Simulation summary

## Mn in place of Cu at the θ-CuAl2(001) (Al-terminated)/TiN(001) coincidence interface, substitutional on Cu (2.2 Å from the interface plane, one solute per 0.72 nm²), 1:4 commensurate cells, misorientation 0°, TiN strains 0.3% and 0.3%
r2SCAN meta-GGA results
remark: not checked against measurements; an idealized interface, with no sites tried inside the TiN
solute segregation energy, referenced to a substitutional site in bulk CuAl2 (negative values favour segregation): -0.40 eV

## Ge replacing Al at the (101)[010] STGB in θ-CuAl2, solute on the Al site 1.6 Å away from the interface plane, boundary area of 0.92 nm² per solute atom
r2SCAN meta-GGA results
remark: not checked against measurements; a lower structure of the clean boundary exists
solute segregation energy, referenced to a substitutional site in bulk CuAl2 (negative values favour segregation): 0.22 eV